Simulation summary

crystal & symmetry & case & functional & remark & result \\
\hline
AuCd2AlTe4 & I-42m & - & GGA-PBEsol & - & elastic tensor component C13 41.54 GPa; elastic tensor component C33 61.82 GPa; elastic tensor component C44 22.40 GPa; isotropic Poisson ratio (VRH) 0.346; aggregate compressional wave velocity VP 3.353 km s⁻¹; transverse acoustic velocity vT in polycrystalline form 1.627 km s⁻¹ \\
Ni8Mg & I4/mmm & - & r2SCAN meta-GGA & - & elastic tensor component C13 142.3 GPa; elastic tensor component C33 254.7 GPa; elastic tensor component C44 129.6 GPa; maximum atom-resolved spin moment 0.669 Bohr magnetons; isotropic Poisson ratio (VRH) 0.282; aggregate compressional wave velocity VP 6.018 km s⁻¹ \\
AgTlO2 & R-3m & - & GGA-PBEsol & - & elastic tensor component C13 85.95 GPa; elastic tensor component C33 260.9 GPa; elastic tensor component C44 7.10 GPa; isotropic Poisson ratio (VRH) 0.411 \\
RaMgPH & P3m1 & - & r2SCAN meta-GGA & - & elastic tensor component C13 23.13 GPa; elastic tensor component C33 51.43 GPa; elastic tensor component C44 33.43 GPa; isotropic Poisson ratio (VRH) 0.233; aggregate compressional wave velocity VP 3.960 km s⁻¹; transverse acoustic velocity vT in polycrystalline form 2.335 km s⁻¹ \\
Sc2FeZn4Ge2 & I4/mmm & - & r2SCAN meta-GGA & - & elastic tensor component C13 70.51 GPa; elastic tensor component C33 138.1 GPa; elastic tensor component C44 58.47 GPa; maximum atom-resolved spin moment 2.559 Bohr magnetons; isotropic Poisson ratio (VRH) 0.266; aggregate compressional wave velocity VP 5.164 km s⁻¹ \\
NiPt5Zn4 & P4/mmm & - & rVV10 & - & elastic tensor component C13 151.5 GPa; elastic tensor component C33 199.4 GPa; elastic tensor component C44 74.34 GPa; maximum atom-resolved spin moment 0.777 Bohr magnetons; E_MAE (easy axis > 0) -0.083 meV atom⁻¹; MAE per unit volume (positive for easy-axis anisotropy) -0.901 MJ/m³ \\
HfPd & P4/nmm & - & HSE06 hybrid DFT & - & elastic tensor component C13 111.5 GPa; elastic tensor component C33 202.7 GPa; elastic tensor component C44 77.25 GPa; isotropic Poisson ratio (VRH) 0.312; aggregate compressional wave velocity VP 4.168 km s⁻¹; transverse acoustic velocity vT in polycrystalline form 2.178 km s⁻¹ \\
MgWN2 & P63/mmc & - & GGA-PBEsol & - & elastic tensor component C13 93.99 GPa; elastic tensor component C33 539.7 GPa; elastic tensor component C44 179.6 GPa; isotropic Poisson ratio (VRH) 0.197; aggregate compressional wave velocity VP 7.344 km s⁻¹; transverse acoustic velocity vT in polycrystalline form 4.511 km s⁻¹ \\
HfIr & P4/mmm & - & DFT-LDA & - & elastic tensor component C13 218.8 GPa; elastic tensor component C33 362.4 GPa; elastic tensor component C44 78.13 GPa; isotropic Poisson ratio (VRH) 0.371; aggregate compressional wave velocity VP 4.288 km s⁻¹; transverse acoustic velocity vT in polycrystalline form 1.944 km s⁻¹ \\
Au3NbSeTe3 & R3m & - & GGA-PBEsol & - & elastic tensor component C13 21.92 GPa; elastic tensor component C33 57.54 GPa; elastic tensor component C44 20.49 GPa; isotropic Poisson ratio (VRH) 0.266; aggregate compressional wave velocity VP 2.657 km s⁻¹; transverse acoustic velocity vT in polycrystalline form 1.501 km s⁻¹ \\
CdSnTe2 & P4/mmm & on the lattice of PbSnTe2 & GGA-PBEsol & - & elastic tensor component C13 13.46 GPa; elastic tensor component C33 61.42 GPa; elastic tensor component C44 15.02 GPa; isotropic Poisson ratio (VRH) 0.243; aggregate compressional wave velocity VP 2.928 km s⁻¹; transverse acoustic velocity vT in polycrystalline form 1.706 km s⁻¹ \\
Rb2CaBr4 & I4/mmm & - & GGA-PBEsol & - & elastic tensor component C13 8.06 GPa; elastic tensor component C33 32.93 GPa; elastic tensor component C44 4.39 GPa; isotropic Poisson ratio (VRH) 0.309; aggregate compressional wave velocity VP 2.822 km s⁻¹; transverse acoustic velocity vT in polycrystalline form 1.485 km s⁻¹ \\
KLaI4 & P4/mmm & - & BEEF-vdW & - & elastic tensor component C13 7.12 GPa; elastic tensor component C33 26.51 GPa; elastic tensor component C44 3.07 GPa; isotropic Poisson ratio (VRH) 0.329; aggregate compressional wave velocity VP 2.551 km s⁻¹; transverse acoustic velocity vT in polycrystalline form 1.287 km s⁻¹ \\
InGaMgS4 & R3m & - & GGA-PBEsol & - & elastic tensor component C13 62.16 GPa; elastic tensor component C33 87.12 GPa; elastic tensor component C44 22.75 GPa; isotropic Poisson ratio (VRH) 0.400; aggregate compressional wave velocity VP 4.959 km s⁻¹; transverse acoustic velocity vT in polycrystalline form 2.024 km s⁻¹ \\
Ta2Co9Ni & P4/mmm & - & GGA-PBEsol & - & elastic tensor component C13 197.7 GPa; elastic tensor component C33 323.9 GPa; elastic tensor component C44 162.9 GPa; maximum atom-resolved spin moment 1.663 Bohr magnetons; isotropic Poisson ratio (VRH) 0.295; aggregate compressional wave velocity VP 5.878 km s⁻¹ \\
Kr & P63/mmc & - & vdW-DF3-opt2 & - & elastic tensor component C13 1.85 GPa; elastic tensor component C33 8.80 GPa; elastic tensor component C44 2.01 GPa; isotropic Poisson ratio (VRH) 0.264 \\
CaSrPBr & R3m & - & r2SCAN meta-GGA & - & elastic tensor component C13 19.14 GPa; elastic tensor component C33 53.21 GPa; elastic tensor component C44 18.53 GPa; isotropic Poisson ratio (VRH) 0.244; aggregate compressional wave velocity VP 4.362 km s⁻¹; transverse acoustic velocity vT in polycrystalline form 2.539 km s⁻¹ \\
ordered Hg0.2Zn0.8S0.2Se0.8 & I-4m2 & - & GGA-PBEsol & - & elastic tensor component C13 54.28 GPa; elastic tensor component C33 86.39 GPa; elastic tensor component C44 34.17 GPa; isotropic Poisson ratio (VRH) 0.327; aggregate compressional wave velocity VP 4.092 km s⁻¹; transverse acoustic velocity vT in polycrystalline form 2.077 km s⁻¹ \\
HgAsP & P3m1 & - & GGA-PBEsol & - & elastic tensor component C13 18.13 GPa; elastic tensor component C33 12.60 GPa; elastic tensor component C44 2.93 GPa; isotropic Poisson ratio (VRH) 0.303 \\
Na2PdI6 & R-3 & - & r2SCAN+D3(BJ) & - & elastic tensor component C13 10.72 GPa; elastic tensor component C33 20.80 GPa; elastic tensor component C44 8.85 GPa; isotropic Poisson ratio (VRH) 0.290 \\
CsScTe2 & P63/mmc & cell parameters taken from RbScTe2 & GGA-PBEsol & - & elastic tensor component C13 31.39 GPa; elastic tensor component C33 76.19 GPa; elastic tensor component C44 29.41 GPa; isotropic Poisson ratio (VRH) 0.284; aggregate compressional wave velocity VP 3.528 km s⁻¹; transverse acoustic velocity vT in polycrystalline form 1.939 km s⁻¹ \\
Cr3AlN2 & P63/mmc & - & r2SCAN meta-GGA & - & elastic tensor component C13 87.31 GPa; elastic tensor component C33 368.1 GPa; elastic tensor component C44 123.2 GPa; maximum atom-resolved spin moment 2.540 Bohr magnetons; isotropic Poisson ratio (VRH) 0.207; aggregate compressional wave velocity VP 8.100 km s⁻¹ \\
InZrN2 & P4/mmm & - & GGA-PBEsol & - & elastic tensor component C13 129.8 GPa; elastic tensor component C33 307.9 GPa; elastic tensor component C44 44.32 GPa; isotropic Poisson ratio (VRH) 0.326; aggregate compressional wave velocity VP 6.254 km s⁻¹; transverse acoustic velocity vT in polycrystalline form 3.179 km s⁻¹ \\
CaLaSe2 & P4/mmm & - & HSE06 hybrid DFT & - & elastic tensor component C13 19.62 GPa; elastic tensor component C33 146.5 GPa; elastic tensor component C44 24.41 GPa; isotropic Poisson ratio (VRH) 0.259; aggregate compressional wave velocity VP 4.669 km s⁻¹; transverse acoustic velocity vT in polycrystalline form 2.664 km s⁻¹ \\
KAuH3 & I4/mmm & - & r2SCAN meta-GGA & - & elastic tensor component C13 9.38 GPa; elastic tensor component C33 44.18 GPa; elastic tensor component C44 12.60 GPa; isotropic Poisson ratio (VRH) 0.217; aggregate compressional wave velocity VP 2.558 km s⁻¹; transverse acoustic velocity vT in polycrystalline form 1.537 km s⁻¹ \\
TlGa2 & I4/mmm & - & GGA-PBEsol & - & elastic tensor component C13 44.23 GPa; elastic tensor component C33 55.51 GPa; elastic tensor component C44 9.58 GPa; isotropic Poisson ratio (VRH) 0.442 \\
BaSrLi2P2 & P-3m1 & - & DFT-LDA & - & elastic tensor component C13 32.34 GPa; elastic tensor component C33 70.04 GPa; elastic tensor component C44 41.56 GPa; isotropic Poisson ratio (VRH) 0.203; aggregate compressional wave velocity VP 5.185 km s⁻¹; transverse acoustic velocity vT in polycrystalline form 3.164 km s⁻¹ \\
ordered Pb2MgSe2.5Te0.5 & P-3m1 & - & HSE06 hybrid DFT & - & elastic tensor component C13 38.14 GPa; elastic tensor component C33 86.61 GPa; elastic tensor component C44 38.50 GPa; isotropic Poisson ratio (VRH) 0.268; aggregate compressional wave velocity VP 3.594 km s⁻¹; transverse acoustic velocity vT in polycrystalline form 2.022 km s⁻¹ \\
AlNiO3 & R3c & on the lattice of TiNiO3 & GGA-PBEsol & - & elastic tensor component C13 56.61 GPa; elastic tensor component C33 276.4 GPa; elastic tensor component C44 61.90 GPa; maximum atom-resolved spin moment 0.752 Bohr magnetons; isotropic Poisson ratio (VRH) 0.258; aggregate compressional wave velocity VP 7.192 km s⁻¹ \\
NbPd2Au & R-3m & - & GGA-PBEsol & - & elastic tensor component C13 127.5 GPa; elastic tensor component C33 320.7 GPa; elastic tensor component C44 54.00 GPa; isotropic Poisson ratio (VRH) 0.375; aggregate compressional wave velocity VP 4.405 km s⁻¹; transverse acoustic velocity vT in polycrystalline form 1.968 km s⁻¹ \\
HfMnPd6 & P4/mmm & - & DFT-LDA & - & elastic tensor component C13 177.5 GPa; elastic tensor component C33 276.6 GPa; elastic tensor component C44 119.6 GPa; maximum atom-resolved spin moment 3.788 Bohr magnetons; E_MAE (easy axis > 0) -0.007 meV atom⁻¹; MAE per unit volume (positive for easy-axis anisotropy) -0.074 MJ/m³ \\
Hf6VCrMn8 & I4/mmm & - & GGA-PBEsol & doubtful & elastic tensor component C13 104.0 GPa; elastic tensor component C33 329.3 GPa; elastic tensor component C44 47.45 GPa; maximum atom-resolved spin moment 0.965 Bohr magnetons; isotropic Poisson ratio (VRH) 0.324; aggregate compressional wave velocity VP 4.708 km s⁻¹ \\